Simulation summary

monoclinic Al5Ga (C2) by HSE06 (remark: doubtful: the cell and its end members may not have kept one structure) -> alloy formation energy referenced to the R-3m phases of gallium and aluminum -26.73 meV atom⁻¹
tetragonal HfNbO4 (I-4m2), external pressure of 8 GPa by vdW-DF3-opt2 -> cell volume per atom 13 Å³ per atom